Calculated properties

A neutral In-on-Ag antisite (11-fold site) in Ni4Ag3In3 [P-3m1] (30-atom cell, from the pure elements) was studied in r2SCAN, where its ΔEf equals -0.79 eV.

A Br substitutional on S (site 4 of 4) in W2VReS8 [Pmm2] (1/16 substitution) was studied in r2SCAN+D3(BJ), where its cell length a equals 3.157 Å, its b equals 12.41 Å, its cell length c equals 5.479 Å, its ⟨dNN⟩ (dopant site, 3-fold coordination) equals 2.586 Å and its ΔV_atom/V_atom equals 1.837 %.

Within r2SCAN, Ge5Te6 [C2/m] is found to have an average volume per atom of 27.6 Å3/atom.

Within PBEsol, a Ca substitutional on La in La3Pt4 [R-3] (1/12 substitution) is found to have a D(E) averaged from about 0.4 eV below to about 0.4 eV above EF of 0.429 states/eV per atom.

Within r2SCAN+rVV10, ordered Sn0.375Ge0.625S0.375Te0.625 [Pm] is found to have a cell length a of 8.801 Å, a b of 4.108 Å, a cell length c of 11.99 Å and a cell angle beta (conventional cell) of 98.41 deg.

Co3Cu2Al8 [Cmmm] was studied in PBEsol, where its Debye temperature from elastic constants equals 541.2 K.

the ThCr2Si2-type HoFe2Si2 (100) surface (thickness t = 3.9 Å) was studied in PBEsol, where its E_vac − EF equals 4.23 eV.

Within HSE06, a Cl substitutional on O in CaCo3V4O12 [Im-3] (1/24 substitution) (remark: doubtful: the cell isn't fully relaxed) is found to have a D(E) averaged from about 0.4 eV below to about 0.4 eV above EF of 0.063 states/eV per atom, a DOS spin polarization near EF of 99.98 %, a net magnetic moment of the simulation cell (spin only) of 19 μ_B and a highest spin moment of any atom of 2.694 μ_B.

A P substitutional on O in cubic double perovskite strontium gallium tantalate (1/18 substitution) was studied in DD-RSH-CAM (remark: doubtful: the run may have ended in a false, metastable or unconverged electronic or spin state), where its computed largest eigenvalue gap in the neighborhood of the Fermi level equals 1.990 eV, its computed electronic gap between occupied and empty levels equals 0.000 eV, its net magnetic moment of the simulation cell (spin only) equals 0.500 μ_B and its highest spin moment of any atom equals 0.224 μ_B.

Within LDA, Ca2Rh4GaSn3 [C222] is found to have a D(E) averaged from about 0.4 eV below to about 0.4 eV above EF of 0.509 states/eV per atom.

Within HSE03, the InGa2As2Sb (100) surface [Imm2] (thickness t = 4.2 Å) is found to have an EA of 3.55 eV.

A Mo substitutional on W (site 2 of 2) in ordered Ta0.5Nb0.5WSe4 [P3m1] (1/8 substitution) was studied in HSE06 (remark: doubtful: it includes the strain energy of another functional's geometry), where its ΔE_sub equals -0.43 eV.

A Ta substitutional on Nb in PbNbF6 [Fm-3m] (1/4 substitution) was studied in PBEsol+DMFT, where its largest long-lived d-shell local moment in the paramagnetic state equals 0.922 μ_B and its largest instantaneous d-shell moment m_inst equals 1.320 μ_B.

The (110) surface of Ta2Nb2Ru [I4/mmm] (6.8 Å film) was studied in r2SCAN, where its E_surf equals 2.61 J m-2.

Within HSE06, the (11-20) surface of CaSnTeO6 [P312] (5.3 Å film) is found to have a mean nearest-neighbour distance of 1.909 Å, a slab thickness between the outermost nuclei of 4.648 Å and a smallest interatomic separation of 1.806 Å.

A Fe substitutional on In (site 5 of 6) in ordered InP0.625As0.375 [Cm] (1/16 substitution) was studied in r2SCAN+rVV10, where its computed largest eigenvalue gap in the neighborhood of the Fermi level equals 0.351 eV and its computed electronic gap between occupied and empty levels equals 0.351 eV.

Within r2SCAN, Y2GaSn2 [C2/m] is found to have an average volume per atom of 25.5 Å3/atom.

Ti8NbWN10 [Cmmm] was studied in PET-OMAD-S (machine-learned potential), where its Hill shear modulus equals 150.1 GPa, its Young's modulus (Voigt–Reuss–Hill average) equals 384.0 GPa, its highest zone-center phonon frequency of the computed cell equals 610.6 cm⁻¹, its Poisson's ratio from the Hill-averaged bulk and shear moduli equals 0.280, its longitudinal wave speed cL in a polycrystal equals 8.370 km/s and its aggregate shear-wave velocity VS equals 4.630 km/s.

Zn substituting for Co (4-fold site) in Ti4Co7Ge6 [Im-3m] (1 in 14) was studied in r2SCAN+SOC, where its D(E) averaged from about 0.4 eV below to about 0.4 eV above EF equals 0.691 states/eV per atom.

Nb3WPt2Al6 [R3m] was studied in AM05, where its D(E) averaged from about 0.4 eV below to about 0.4 eV above EF equals 0.412 states/eV per atom.

Within HSE06, a vanadium substitutional on Nb in niobium monosulfide [P-3m1] (1/18 substitution) is found to have a ΔE_sub of 0.35 eV.

Within HSE06, the (010) surface of HgZn4SeTe4 [Cm] (4.3 Å film) is found to have a computed band-gap energy of 2.92 eV.

A neutral Ba vacancy defect (13-fold site) in Ba4BiTeO [Cmcm] (supercell size: 28 atoms) was studied in HSE06, where its D(E) averaged from about 0.4 eV below to about 0.4 eV above EF equals 0.370 states/eV per atom.

A neutral O vacancy (3-fold site) in MgFeCo3O8 [R-3m] (26-atom cell) was studied in PBEsol, where its mean radial shift ⟨Δr⟩ of the defect's first neighbours (negative if inward) equals 0.035 Å and its maximum host-atom displacement equals 0.068 Å.

SrNi4O8 [R-3m] was studied in mTASK, where its D(E) averaged from about 0.4 eV below to about 0.4 eV above EF equals 0.282 states/eV per atom, its DOS spin polarization near EF equals -7.26 % and its highest spin moment of any atom equals 1.757 μ_B.

the IrPtSn4 (101) surface [P4/mmm] (thickness t = 11.1 Å) was studied in r2SCAN, where its mean nearest-neighbour distance equals 2.738 Å, its slab thickness between the outermost nuclei equals 9.252 Å and its smallest interatomic separation equals 2.682 Å.

Within HSE12, MgCd2SSe2 [Imm2] is found to have a computed direct gap Eg,dir of 2.519 eV.

A Si substitutional on As in Li4SrAs2 [R-3m] (1/14 substitution) was studied in HSE06 (remark: doubtful), where its net magnetic moment of the simulation cell (spin only) equals 0.000 μ_B and its highest spin moment of any atom equals 0.000 μ_B.

Within PBEsol, the Ta4AlGe (100) surface [I422] (thickness t = 12.5 Å) is found to have an E_vac − EF of 3.93 eV.

Within r2SCAN+SOC, TaPd2 [I4/mmm] is found to have a D(E) averaged from about 0.2 eV below to about 0.2 eV above EF of 0.450 states/eV per atom and a mean Fermi velocity ⟨vF⟩ of 4.399 10⁵ m/s.

TiW [R3] was studied in PBEsol (remark: doubtful: the average over energy may be far from the value at the Fermi level itself, and can even change the other way), where its D(E) averaged from about 0.4 eV below to about 0.4 eV above EF equals 1.069 states/eV per atom.

Within r2SCAN, Ni substituting for V in tetragonal scheelite BiVO4 [I41/a] (1 in 4) is found to have a cell length a of 5.102 Å, a cell length c of 11.54 Å, a ⟨dNN⟩ (dopant site, 4-fold coordination) of 1.758 Å and a ΔV_atom/V_atom of -1.472 %.